r2SCAN meta-GGA predicts that orthorhombic MgSiAsP (space group I212121) has a lattice thermal conductivity along a at 300 K by the Boltzmann equation in r2SCAN of 17.40 W/(m K), a lattice thermal conductivity along b at 300 K by the Boltzmann equation in r2SCAN of 19.09 W/(m K), a lattice thermal conductivity along c at 300 K by the Boltzmann equation in r2SCAN of 16.39 W/(m K), a free path beyond which half of the heat is carried at 300 K by the Boltzmann equation in r2SCAN of 199.7 nm, a mean lattice thermal conductivity with one isotope of each element at 300 K by the Boltzmann equation in r2SCAN of 17.88 W/(m K) and a share of the heat-carrying phonons' scattering that is by four-phonon collisions at 300 K by the Boltzmann equation in r2SCAN of 7.2 %. r2SCAN+rVV10 gives Ca3PbSe4 (space group Pm-3m) a lattice thermal conductivity along a at 300 K by the Boltzmann equation in r2SCAN of 7.34 W/(m K), a lattice thermal conductivity along b at 300 K by the Boltzmann equation in r2SCAN of 7.34 W/(m K), a lattice thermal conductivity along c at 300 K by the Boltzmann equation in r2SCAN of 7.34 W/(m K), a free path beyond which half of the heat is carried at 300 K by the Boltzmann equation in r2SCAN of 35.9 nm, a mean lattice thermal conductivity with one isotope of each element at 300 K by the Boltzmann equation in r2SCAN of 7.53 W/(m K) and a share of the heat-carrying phonons' scattering that is by four-phonon collisions at 300 K by the Boltzmann equation in r2SCAN of 13.0 %.